Task: estimate the HSE06 hybrid DFT result for GaAl₂Li₃O₆ in No. 12 (remark: doubtful: it includes the strain energy of another functional's geometry).
Answer: E_mix (ref. LiAlO₂ and LiGaO₂, both R3̄m) 7.719 meV/atom